First-principles data

Compound; Symmetry; System; Method; Calculated E_g^dir [eV]
lanthanum yttrium oxide (LaYO3); P3m1; (11-20)-oriented surface, 5.7 Å slab; HSE06@PBE; 4.011